[DFT (r2SCAN)] monoclinic HfO2 (P21/c), C on O's site next to Sn on Hf's site, on the O site with 4 Hf neighbours at a mean 2.20 Å, net spin 1 μB at charge -1 and 0 μB at charge -2 (remark: one charge is never the lowest (negative U); this method missed its lab check): transition level above valence band (-1/-2) = 2.31 eV, transition level below conduction band (-1/-2) = 2.27 eV
[HSE06 at r2SCAN's lattice] cubic gallium monoarsenide, boron–oxygen complex (B_Ga–O_As), charge +1, Cs symmetry, local vibrational mode: the 3rd highest of 4 (remark: the structure may be metastable in r2SCAN): harmonic wavenumber (64-site cell, one k-point) = 469 cm-1